Calculated properties

crystal, space group, system, method, result
Y3Ga2Ge2, Immm, spin-orbit: if heavy, DFT-r2SCAN, "r2SCAN resistivity of a square wire of width 8 nm at 300 K, including any spin-orbit correction 45.9 micro-ohm cm"
NaAg₃Ti₂Se₆, #157, -, r2SCAN+rVV10, bulk modulus B 67 GPa